Calculated properties

Formula & System & Functional & Remark & Result \\
\hline
Al(N(CH₃)₂)_ads + H_ads → Al_ads + HN(CH₃)₂_ads on a NiAl(110) slab with a mixed Al/Ni top layer & - & harmonic transition-state theory on r2SCAN+rVV10//rev-vdW-DF2 & the same calculation in rev-vdW-DF2 missed its lab check on barriers; the saddle is only one stage's, and another may be higher; DFT didn't follow the whole path & log10 of the forward rate coefficient in s⁻¹ per surface site at 200 °C, for unit coverages of the reactants -3.8; log10 of the forward rate coefficient in s⁻¹ per surface site at 300 °C, for unit coverages of the reactants -0.9; log10 of the forward rate coefficient in s⁻¹ per surface site at 400 °C, for unit coverages of the reactants 1.0; log10 of the reverse reaction rate per site in s⁻¹ at unit coverages and 300 °C 8.9 \\
elementary step *Al(N(CH₃)₂)(Me-amd) → *Al(Me-amd) + *N(CH₃)₂ over Al/Ir-terminated IrAl(110) & Me-amd: N,N'-dimethylacetamidinate & harmonic transition-state theory on optB88-vdW//rev-vdW-DF2 & the same calculation in rev-vdW-DF2 missed its lab check on barriers & log10 of the rate constant of the forward reaction in s⁻¹ at 200 °C 3.2; log10 of the rate constant of the forward reaction in s⁻¹ at 300 °C 5.0; log10 of the rate constant of the forward reaction in s⁻¹ at 400 °C 6.2; log10 of the reverse reaction rate per site in s⁻¹ at unit coverages and 300 °C 8.9 \\
surface reaction Al(CH₃)₃F(ads) + RuF₄(ads) → Al(CH₃)₂F(ads) + Ru(CH₃)F₄(ads) on Ru(0001) & - & harmonic transition-state theory on r2SCAN+rVV10//rev-vdW-DF2 & the same calculation in rev-vdW-DF2 missed its lab check on barriers; a bond is so stretched that an adsorbate may be little more than its pieces; a pose with a barely broken bond is lower; the path may not begin at the reactant's pose; only an estimate, as no saddle converged; a reactant or product has no intact minimum; further bonds break past the saddle & log10 of the forward rate coefficient in s⁻¹ per surface site at 200 °C, for unit coverages of the reactants -3.5; log10 of the forward rate coefficient in s⁻¹ per surface site at 300 °C, for unit coverages of the reactants -0.7; log10 of the forward rate coefficient in s⁻¹ per surface site at 400 °C, for unit coverages of the reactants 1.2 \\
the reaction cyclo[C(CH2CH3)(SiI)CHCHCHCH]* → cyclo[C(CH2CH3)(Si)CHCHCHCH]* + I* on Ni/Si-terminated NiSi(111) & - & harmonic transition-state theory on rev-vdW-DF2 & this method missed its lab check on barriers; the saddle has no imaginary mode on a rigid slab; the surface itself rearranges; the barrier may be too low, as DFT didn't follow the whole path & log10 of the rate constant of the forward reaction in s⁻¹ at 200 °C 9.6; log10 of the rate constant of the forward reaction in s⁻¹ at 300 °C 10.2; log10 of the rate constant of the forward reaction in s⁻¹ at 400 °C 10.7; log10 of the reverse reaction rate per site in s⁻¹ at unit coverages and 300 °C 4.6 \\
the reaction WF* + H* → W* + HF* on W(110) & - & harmonic transition-state theory on rev-vdW-DF2 & this method missed its lab check on barriers; probably too high; only an estimate, as no saddle converged & log10 of the forward rate coefficient in s⁻¹ per surface site at 200 °C, for unit coverages of the reactants -10.7; log10 of the forward rate coefficient in s⁻¹ per surface site at 300 °C, for unit coverages of the reactants -6.1; log10 of the forward rate coefficient in s⁻¹ per surface site at 400 °C, for unit coverages of the reactants -2.8; log10 of the reverse reaction rate per site in s⁻¹ at unit coverages and 300 °C 12.9 \\
*SiH₂ → *SiH + *H on t-MoSi₂(112) (tetragonal phase, Si-terminated) & - & harmonic transition-state theory on optB88-vdW//rev-vdW-DF2 & the same calculation in rev-vdW-DF2 missed its lab check on barriers; the surface itself rearranges; no saddle, as the path falls straight to the products & log10 of the rate constant of the forward reaction in s⁻¹ at 200 °C 5.6; log10 of the rate constant of the forward reaction in s⁻¹ at 300 °C 6.8; log10 of the rate constant of the forward reaction in s⁻¹ at 400 °C 7.7; log10 of the reverse reaction rate per site in s⁻¹ at unit coverages and 300 °C 5.9 \\
decomposition of surface-bound (CH₃)₂NNH₂ to surface-bound CH₃N(CH₂)NH₂ and H on Mo(110) with 1.8 coadsorbed CH₂CHCHCH₂ per nm² & slab cell with a surface area of 1.12 nm² & harmonic transition-state theory on RPBE//rev-vdW-DF2 & may be too fast, as any rise to the separated fragments isn't counted & log10 of the rate constant of the forward reaction in s⁻¹ at 200 °C 9.0; log10 of the rate constant of the forward reaction in s⁻¹ at 300 °C 9.6; log10 of the rate constant of the forward reaction in s⁻¹ at 400 °C 10.1 \\
*CH₃O → *HCHO + *H over Pt(111) & - & harmonic transition-state theory on optB88-vdW//rev-vdW-DF2 & the same calculation in rev-vdW-DF2 missed its lab check on barriers & log10 of the rate constant of the forward reaction in s⁻¹ at 200 °C 11.7; log10 of the rate constant of the forward reaction in s⁻¹ at 300 °C 11.9; log10 of the rate constant of the forward reaction in s⁻¹ at 400 °C 12.0; log10 of the reverse reaction rate per site in s⁻¹ at unit coverages and 300 °C 8.6 \\
surface reaction CH₃N(a) → CH₂N(a) + H(a) on the Si termination of TiSi(210) (unit cell axes b < c < a) & - & harmonic transition-state theory on rev-vdW-DF2 & this method missed its lab check on barriers & log10 of the rate constant of the forward reaction in s⁻¹ at 200 °C 5.7; log10 of the rate constant of the forward reaction in s⁻¹ at 300 °C 6.9; log10 of the rate constant of the forward reaction in s⁻¹ at 400 °C 7.7; log10 of the reverse reaction rate per site in s⁻¹ at unit coverages and 300 °C 11.0 \\
cleavage of bromine from surface-bound SiBrI₂, with SiI₂ and Br both staying adsorbed, on C54-TiSi₂(111) terminated by silicon & - & harmonic transition-state theory on r2SCAN+rVV10//rev-vdW-DF2 & the same calculation in rev-vdW-DF2 missed its lab check on barriers & log10 of the rate constant of the forward reaction in s⁻¹ at 200 °C 10.7; log10 of the rate constant of the forward reaction in s⁻¹ at 300 °C 11.0; log10 of the rate constant of the forward reaction in s⁻¹ at 400 °C 11.3; log10 of the reverse reaction rate per site in s⁻¹ at unit coverages and 300 °C 10.1 \\
SiH₃CH₃* dissociation to SiH₂CH₃* + H* on Si-terminated PtSi(011) (cell axes ordered b < a < c) & - & harmonic transition-state theory on rev-vdW-DF2 & this method missed its lab check on barriers & log10 of the rate constant of the forward reaction in s⁻¹ at 200 °C 8.5; log10 of the rate constant of the forward reaction in s⁻¹ at 300 °C 9.1; log10 of the rate constant of the forward reaction in s⁻¹ at 400 °C 9.5; log10 of the reverse reaction rate per site in s⁻¹ at unit coverages and 300 °C -1.5; reactive sticking coefficient at 300 °C (log10) -3.2 \\
elementary step cyclo[CCCHCHCHCH]_ads → cyclo[CCCCHCHCH]_ads + H_ads at the Al-terminated Al₃Ti(110) surface & - & harmonic transition-state theory on optB88-vdW//rev-vdW-DF2 & the same calculation in rev-vdW-DF2 missed its lab check on barriers & log10 of the rate constant of the forward reaction in s⁻¹ at 200 °C -3.4; log10 of the rate constant of the forward reaction in s⁻¹ at 300 °C -0.5; log10 of the rate constant of the forward reaction in s⁻¹ at 400 °C 1.5; log10 of the reverse reaction rate per site in s⁻¹ at unit coverages and 300 °C 3.9 \\
CH₃N(CH₃)CHCH(CH₃)O(ads) → CH₃N(CH₂)CHCH(CH₃)O(ads) + H(ads) on Si-terminated NiSi₂(111) & - & harmonic transition-state theory on optB88-vdW//rev-vdW-DF2 & the same calculation in rev-vdW-DF2 missed its lab check on barriers; no saddle was found on the path & log10 of the rate constant of the forward reaction in s⁻¹ at 200 °C 4.9; log10 of the rate constant of the forward reaction in s⁻¹ at 300 °C 6.4; log10 of the rate constant of the forward reaction in s⁻¹ at 400 °C 7.5; log10 of the reverse reaction rate per site in s⁻¹ at unit coverages and 300 °C 4.1 \\
the reaction Rh(CH3C(O)CHC(CH2)O)(acac)* → Rh(acac)* + CH3C(O)CHC(CH2)O* on Rh(111) precovered with 2.5 I per nm² & 1.57 nm² cell, acac: acetylacetonate & harmonic transition-state theory on r2SCAN+rVV10//rev-vdW-DF2 & the same calculation in rev-vdW-DF2 missed its lab check on clean surfaces' barriers; DFT didn't follow the whole path; the slab's lower magnetic state isn't used & log10 of the rate constant of the forward reaction in s⁻¹ at 200 °C -2.1; log10 of the rate constant of the forward reaction in s⁻¹ at 300 °C 0.8; log10 of the rate constant of the forward reaction in s⁻¹ at 400 °C 2.8; log10 of the reverse reaction rate per site in s⁻¹ at unit coverages and 300 °C 4.5 \\
elementary step Ta(CH₃O)₅(ads) + H(ads) → Ta(CH₃O)₄(ads) + CH₃OH(ads) on the Al-terminated (110) surface of Al₃Ta & - & harmonic transition-state theory on rev-vdW-DF2 & this method missed its lab check on barriers & log10 of the forward rate coefficient in s⁻¹ per surface site at 200 °C, for unit coverages of the reactants -3.9; log10 of the forward rate coefficient in s⁻¹ per surface site at 300 °C, for unit coverages of the reactants -0.9; log10 of the forward rate coefficient in s⁻¹ per surface site at 400 °C, for unit coverages of the reactants 1.2; log10 of the reverse reaction rate per site in s⁻¹ at unit coverages and 300 °C 5.9 \\
SiF₂(ads) → SiF(ads) + F(ads) on Si-terminated TaSi₂(101̄2) & - & harmonic transition-state theory on r2SCAN+rVV10//rev-vdW-DF2 & the same calculation in rev-vdW-DF2 missed its lab check on barriers; the surface itself rearranges & log10 of the rate constant of the forward reaction in s⁻¹ at 200 °C 6.8; log10 of the rate constant of the forward reaction in s⁻¹ at 300 °C 7.7; log10 of the rate constant of the forward reaction in s⁻¹ at 400 °C 8.3; log10 of the reverse reaction rate per site in s⁻¹ at unit coverages and 300 °C 7.1; reactive sticking coefficient at 300 °C (log10) 0.0 \\
the reaction BHOCH(CH2N(CH3)2)(CH3)* → BOCH(CH2N(CH3)2)(CH3)* + H* on Ni(111) & - & harmonic transition-state theory on r2SCAN+rVV10//rev-vdW-DF2 & the same calculation in rev-vdW-DF2 missed its lab check on barriers & log10 of the rate constant of the forward reaction in s⁻¹ at 200 °C 12.5; log10 of the rate constant of the forward reaction in s⁻¹ at 300 °C 12.7; log10 of the rate constant of the forward reaction in s⁻¹ at 400 °C 12.9; log10 of the reverse reaction rate per site in s⁻¹ at unit coverages and 300 °C 9.6 \\
reaction Ir(EtCp)(cod)* → Ir(cyclo[CCH2CH2CHCHCH2CH2CH])(EtCp)* + H* on Ir(211) & cod: 1,5-cyclooctadiene & harmonic transition-state theory on RPBE//rev-vdW-DF2 & - & log10 of the rate constant of the forward reaction in s⁻¹ at 200 °C 13.0; log10 of the rate constant of the forward reaction in s⁻¹ at 300 °C 13.1; log10 of the rate constant of the forward reaction in s⁻¹ at 400 °C 13.1; log10 of the reverse reaction rate per site in s⁻¹ at unit coverages and 300 °C -4.9; reactive sticking coefficient at 300 °C (log10) -1.5 \\
elementary reaction Ta(NH)I* + H* → Ta(NH)* + HI* on ε-TaN(101̄1) with N termination & - & harmonic transition-state theory on optB88-vdW//rev-vdW-DF2 & the same calculation in rev-vdW-DF2 missed its lab check on barriers; only an estimate, as no saddle converged & log10 of the forward rate coefficient in s⁻¹ per surface site at 200 °C, for unit coverages of the reactants -13.3; log10 of the forward rate coefficient in s⁻¹ per surface site at 300 °C, for unit coverages of the reactants -8.5; log10 of the forward rate coefficient in s⁻¹ per surface site at 400 °C, for unit coverages of the reactants -5.1 \\
the reaction Ti(N(CH3)2)2(NH3)* → Ti(N(CH3)2)(NH3)* + N(CH3)2* on N/Ti-terminated TiN(100) & - & harmonic transition-state theory on r2SCAN+rVV10//rev-vdW-DF2 & the same calculation in rev-vdW-DF2 missed its lab check on barriers; a lower path, on which other bonds change too, may exist & log10 of the rate constant of the forward reaction in s⁻¹ at 200 °C -5.3; log10 of the rate constant of the forward reaction in s⁻¹ at 300 °C -2.1; log10 of the rate constant of the forward reaction in s⁻¹ at 400 °C 0.2; log10 of the reverse reaction rate per site in s⁻¹ at unit coverages and 300 °C 8.6 \\
reaction SiCl2I* → SiClI* + Cl* on Si-terminated ZrSi2(021) (axes c < a < b) & - & harmonic transition-state theory on r2SCAN+rVV10//rev-vdW-DF2 & the same calculation in rev-vdW-DF2 missed its lab check on barriers; the barrier may be too low, as DFT didn't follow the whole path & log10 of the rate constant of the forward reaction in s⁻¹ at 200 °C 7.8; log10 of the rate constant of the forward reaction in s⁻¹ at 300 °C 8.5; log10 of the rate constant of the forward reaction in s⁻¹ at 400 °C 9.1; log10 of the reverse reaction rate per site in s⁻¹ at unit coverages and 300 °C 1.6 \\
the reaction AlH2(N(CH3)2)* → AlH(N(CH3)2)* + H* on Al-terminated γ-TiAl(110) & - & harmonic transition-state theory on RPBE//rev-vdW-DF2 & the saddle is mainly another motion than the bond's breaking & log10 of the rate constant of the forward reaction in s⁻¹ at 200 °C 10.2; log10 of the rate constant of the forward reaction in s⁻¹ at 300 °C 10.6; log10 of the rate constant of the forward reaction in s⁻¹ at 400 °C 11.0; log10 of the reverse reaction rate per site in s⁻¹ at unit coverages and 300 °C 7.0; reactive sticking coefficient at 300 °C (log10) 0.0 \\
the reaction cyclo[CH(SiH)CHCHCHCH]* → cyclo[CH(Si)CHCHCHCH]* + H* on Si-terminated CoSi2(111) & - & harmonic transition-state theory on rev-vdW-DF2 & this method missed its lab check on barriers & log10 of the rate constant of the forward reaction in s⁻¹ at 200 °C 3.7; log10 of the rate constant of the forward reaction in s⁻¹ at 300 °C 5.3; log10 of the rate constant of the forward reaction in s⁻¹ at 400 °C 6.4; log10 of the reverse reaction rate per site in s⁻¹ at unit coverages and 300 °C 3.8 \\
(CH₃)₂NNH₂* → CH₃N(CH₂)NH₂* + H* on the Mo/N-terminated β-Mo₂N(001) surface & - & harmonic transition-state theory on rev-vdW-DF2 & this method missed its lab check on barriers & log10 of the rate constant of the forward reaction in s⁻¹ at 200 °C 7.2; log10 of the rate constant of the forward reaction in s⁻¹ at 300 °C 8.1; log10 of the rate constant of the forward reaction in s⁻¹ at 400 °C 8.8; log10 of the reverse reaction rate per site in s⁻¹ at unit coverages and 300 °C 2.6; reactive sticking coefficient at 300 °C (log10) 0.0 \\